DFT results

Compound  Symmetry  System  Functional  Remark  ΔEf [eV]
Ir1 O8 Ru1 W2  Cmm2, #35  neutral Ir-on-W antisite defect (site 2 of 2), 24-atom simulation cell, with respect to the elemental phases  AM05  doubtful: it includes the strain energy of another functional's geometry  3.33
Al1 Ba3 Nb1 O7  I4mm, #107  neutral interstitial Li atom, 24-atom simulation cell, with respect to the elemental phases  DFT-PBEsol  -  0.58
Ga1 In1 N2  P3m1, #156  neutral In-site vacancy (site 1 of 2), biaxial ε∥ = +2.4%, (0001) plane in the ordered lattice's basis, cell size 32 atoms, μi at pure-element values  DFT-PBEsol  -  6.16
WMoN2  Pmm2  neutral N vacancy (next to 4 Mo and 2 W), 32-atom cell, from the pure elements  DFT-r2SCAN  doubtful: it includes the strain energy of another functional's geometry  0.02
Cd4 S1 Se1 Te2  Pm, #6  neutral Te-on-S antisite defect, 32-atom simulation cell, with respect to the elemental phases  WC  doubtful: it includes the strain energy of another functional's geometry  0.56
B20 CoSi  P213  neutral B interstitial, 32-atom cell, Si-rich  DFT-PBE  -  3.08
As3 Ga1 In2  I4̄m2, #119  neutral As-site vacancy (next to 4 In), 30-atom simulation cell, with respect to the elemental phases  PET-OMAD-S (machine-learned potential)  -  1.96
Pb2 S1 Se1  R3̄m, #166  neutral S-site vacancy, +1.5% biaxial strain in the (0001) plane (cubic {111}), 28-atom supercell, referenced to the pure elements  PET-OMat-S (machine-learned potential)  -  2.10
Mo1 Se2 Te2 W1  P6̄m2, #187  neutral interstitial Li atom, 24-atom simulation cell, with respect to the elemental phases  r2SCAN+rVV10  doubtful: it includes the strain energy of another functional's geometry  -0.20
Ag1 Al3  Pm3̄m, #221  neutral Ag-site vacancy, supercell of 32 atoms, under aluminum-rich conditions  PBE+D3(BJ)  doubtful: it includes the strain energy of another functional's geometry  1.02
Ga1 In1 O6 Sc2  R3, #146  neutral interstitial Cu atom, 40-atom simulation cell, with respect to the elemental phases  DFT-PBE  doubtful: it includes the strain energy of another functional's geometry  4.98
Mg1 O4 Zn3  I4̄2m, #121  neutral Mg-on-Zn antisite defect (site 1 of 2), 32-atom simulation cell, with respect to the elemental phases  PBEsol+D3  doubtful: it includes the strain energy of another functional's geometry  -2.37
Ga2AlPAs2  I-4m2  neutral Al-on-Ga antisite, 30-atom cell, from the pure elements  PET-MAD-S 1.6+D3(BJ) (machine-learned potential)  -  -0.36
Bi5 Sb1 Te9  -  neutral Te-site vacancy (site 7 of 9) in a sheet, 30-atom simulation cell, with respect to the elemental phases  rev-vdW-DF2  doubtful: it includes the strain energy of another functional's geometry  1.35
Al2 N1 P1  R3̄m, #166  neutral P-on-Al antisite defect, 28-atom simulation cell, with respect to the elemental phases  DFT-PBEsol  -  0.35
CuPt-ordered InGaSb₂  -  neutral Sb-on-Ga antisite defect, 28-atom simulation cell, with respect to the elemental phases  DFT-PBEsol  -  1.33
hexagonal MgB₂  -  neutral interstitial H atom, supercell of 24 atoms, under boron-rich conditions  MACE-MPA-0 (machine-learned potential)  -  0.56
Au1 Cr1 S2  R3̄m, #166  neutral S-site vacancy, 32-atom simulation cell, with respect to the elemental phases  PET-OMat-S (machine-learned potential)  -  2.15
Hf2Zr2C3N  R-3m  neutral Hf vacancy, 32-atom cell, from the pure elements  DFT-PBEsol  -  7.26
Al1 In1 O6 Sc2  R3, #146  neutral Al-on-In antisite defect, 40-atom simulation cell, with respect to the elemental phases  SevenNet-0 (machine-learned potential)  -  -3.19
Ge1 Si6  Cm, #8  neutral Si-on-Ge antisite defect (site 2 of 2), supercell of 42 atoms, under silicon-rich conditions  rSCAN  doubtful: it includes the strain energy of another functional's geometry  -0.01
In1 O4 Sc1 Zn1  R3m, #160  neutral Sc-on-Zn antisite defect, 28-atom simulation cell, with respect to the elemental phases  SevenNet-l3i5+D3(BJ) (machine-learned potential)  -  -4.25
TaVC  P3m1  neutral V-on-Ta antisite, 27-atom cell, from the pure elements  MACE-MPA-0 (machine-learned potential)  -  0.56
Al3 N4 Sc1  Pmm2, #25  neutral Sc-site vacancy, 32-atom simulation cell, with respect to the elemental phases  DFT-PBE  -  8.48